interstitial H in amorphous In-W-O with an In/W atomic ratio of 14/1, -1 charge state, H–In bond length 1.72 Å, shortest H···O distance 2.53 Å by r2SCAN (remark: a learned potential made the glass; this method's wavenumbers just missed their lab check) → ω_max of H (harmonic) 1756 cm⁻¹, net Bader charge of H -0.31 e
shorted thin-film capacitor of wurtzite-structured Al0.67Sc0.33N(0001) with Ti-terminated TiN(111) as top and bottom electrodes, 8 cation planes thick, ordered alloy with zigzag chains of the rarer cation, rock-salt TiN strained to fit the film, abrupt single-domain model, polarized from bottom to top, with one added H atom in the bottom electrode, one per 55 Å², neutral cell, planes counted from the interface that the polarization points away from by r2SCAN+rVV10 (remark: not checked against measurements; the electrode is strained by up to 5.6%) → mean cation Bader charge q_Bader in cation plane 7 2.22 e, mean cation Bader charge q_Bader in cation plane 8 1.74 e
monoclinic ZrO2 in P21/c, Au on Zr's site, net spin 0 μB at charge +1 and 1 μB at charge 0 by r2SCAN (remark: one charge is never the lowest (negative U); the carrier changes its orbital on the way; one vibration describes it poorly; from an extrapolated curve; such barriers missed their lab check, and real ones can be far lower) → classical electron capture barrier at charge +1 from the configuration coordinate diagram 0.00 eV, Marcus-theory energy barrier to electron capture, initial charge +1 0.00 eV
amorphous indium tungsten zinc oxide (In:W:Zn = 3:1:2 in atomic ratio) with interstitial hydrogen, structure 3, 155 atoms per cell by r2SCAN (remark: a learned potential made the glass; not checked against measurements) → average site energy over all O sites, referenced to the lowest-energy configuration found, q = +1 0.84 eV, spread (standard deviation) of the site energies over all O sites, charge state +1 0.36 eV